Computed values

Formula & Case & Theory & Remark & Estimated residual outward kinetic energy of HfF3(OH) after escape, for a recoil energy of 14.12 eV [eV] \\
\hline
fluorinated monoclinic HfO2(001), with 7.6 bridging F per nm², then modified (added HF: 0.9 per nm²) & recoil ejection of HfF from the surface, HfF kicked collectively along the outward normal, 4 Hf–O + 2 Hf–F bonds to the surface, Hf depth 1.74 Å below the top atom, cell area 1.06 nm², 0 K & r2SCAN molecular dynamics & not checked against measurements; may be off, as the trajectory didn't conserve energy well & 1.75 \\